orthorhombic Sc₂MgZr₄ (Cmmm, no. 65)
functional: DFT-r2SCAN
E_f: 0.09 eV atom⁻¹

rhombohedral Ba₂LaMg₉ (R3̄m, no. 166)
functional: DFT-r2SCAN
E_f: -0.06 eV atom⁻¹

hexagonal Mg₃CoAl₃Ge₂ (P6̄2m, no. 189)
functional: DFT-r2SCAN
E_f: -0.21 eV atom⁻¹

LaZrSn (P4/nmm)
functional: DFT-r2SCAN
E_f: -0.67 eV atom⁻¹

triclinic C₈H₃₀N₄O₂₄Sc₂ (P1̄, no. 2)
functional: r2SCAN+rVV10
E_f: -0.84 eV atom⁻¹

monoclinic NiN₂Se₂ (C2/m, no. 12)
functional: r2SCAN+rVV10
E_f: -0.18 eV atom⁻¹

hexagonal BaIn₂As₂ (P6₃/mmc, no. 194)
functional: r2SCAN+rVV10
E_f: -0.80 eV atom⁻¹

tetragonal PdGa₅ (I4/mcm, no. 140)
functional: DFT-r2SCAN
E_f: -0.22 eV atom⁻¹

orthorhombic Fe₅Ga₃ (Cmmm, no. 65)
functional: DFT-r2SCAN
E_f: -0.09 eV atom⁻¹

monoclinic Cs₃YBi₂S₆ (C2/m, no. 12)
functional: r2SCAN+rVV10
E_f: -1.35 eV atom⁻¹

monoclinic Ce(OH)₂F (P2₁/m, no. 11)
functional: r2SCAN+U
E_f: -2.66 eV atom⁻¹

monoclinic K₂ReI₂Br₄ (C2/m, no. 12)
functional: r2SCAN+rVV10
E_f: -1.04 eV atom⁻¹